Q: What does DFT-PBEsol give for V3W3Cr2 (010) in Immm (film 6.4 angstroms in thickness)?
A: The WF is 4.89 eV.

Q: What does DFT-PBEsol give for Eu2O2S in P-3m1?
A: The E_f is -2.73 eV/atom.

Task: estimate the DFT-HSE06 result for TiRu2Pt2Al3 (110) in P4mm (film 4.4 angstroms in thickness).
Answer: average DOS within approximately ±0.2 eV of the Fermi level 0.453 states/eV per atom

Task: estimate the WC result for SrNi2ZnF8 (100) in Cmmm (film 10.2 angstroms in thickness).
Answer: net spin moment 0.33 μB per atom